Computed values

Al$_5$Cu$_3$Y$_2$ (space group #72)
functional: r2SCAN meta-GGA
real dielectric function ε$_1$(633 nm): 1.3
optical dielectric constant (imaginary part, 633 nm): 14